Simulation summary

Task: estimate the mBEEF result for a sheet of Ti2TeSe6.
Answer: electron affinity 5.36 eV

Task: estimate the DFT-HSE06 result for TiFe2Al5 (I4/mmm) (remark: doubtful: it includes the strain energy of another functional's geometry).
Answer: energy of formation -0.30 eV/atom

Q: What does DFT-r2SCAN give for scandium on the niobium site (Sc_Nb) in 2H-NbSe2 (25% Sc doping)?
A: The density of states within about 0.4 eV of the Fermi level is 0.749 states/eV per atom.

Q: What does DFT-HSE06 give for the (100) surface of LaVNiP2 (I-4m2) (5.7 Å film) (remark: doubtful: it includes the strain energy of another functional's geometry)?
A: The surface energy is 1.59 J/m2.

Task: estimate the DFT-PBEsol result for rhombohedral MnPt3Sb8 (R-3, #148) (remark: not the ground state).
Answer: net moment 0.23 μB/atom

Q: What does HISS give for the (11-20) surface plane of rhombohedral HfP2Sr (R3m, #160) (5.7 Å thick layer)?
A: The ionization energy is 3.97 eV.

Q: What does AM05 give for a thin film exposing the (110) face of Ni2W (t_film ≈ 11 Å, surface ∥ parent {111}_cubic, outermost Ni → Pd)?
A: The work function is 5.15 eV.

Task: estimate the HSE12s result for the (001) surface plane of tetragonal Ni4Sn6Y (I-42m, #121) (9.3 Å thick layer).
Answer: density of states within about 0.2 eV of the Fermi level 0.413 states/eV per atom

Q: What does PET-OMat-S (machine-learned potential) give for tetragonal AgBiNi6 (P4/mmm, #123)?
A: The bulk modulus is 153 GPa.

Q: What does DFT-PBEsol give for orthorhombic AgAl2SiSr (Imm2, #44)?
A: The elastic Debye temperature is 394.9 K.

Q: What does DFT-PBEsol give for the (100) surface of LaAg2Sn2 (I4/mmm) (9.0 Å film) (remark: doubtful)?
A: The density of states within about 0.2 eV of the Fermi level is 0.604 states/eV per atom.

Q: What does DFT-HSE06 give for N substituting for O (2-fold site) in GdSeO3Cl (Pnma) (1 in 12)?
A: The theoretical widest gap near the Fermi level is 2.884 eV, the theoretical gap between filled and empty levels is 2.595 eV, the net spin moment of the cell is 29 μB and the largest spin moment on one atom is 6.946 μB.

Task: estimate the DFT-r2SCAN result for the (100) surface plane of orthorhombic Al2GaPSb2 (Imm2, #44) (4.2 Å thick layer).
Answer: theoretical band gap 1.91 eV

Task: estimate the DFT-r2SCAN result for hafnium on the titanium site (Hf_Ti) in rhombohedral C3NNb2Ti2 (R-3m, #166) (1/8 substitution).
Answer: lattice constant a 3.115 Å, lattice constant c 30.59 Å, mean distance from the doped site to its 6 nearest neighbours 2.220 Å and change in volume per atom 1.421 %

Task: estimate the HLE16 result for the (110) surface plane of tetragonal Al2AsP (I-42d, #122) (7.9 Å thick layer).
Answer: ionization energy 6.91 eV

Q: What does DFT-PBEsol give for HoOH (F-43m)?
A: The energy of formation is -2.23 eV/atom.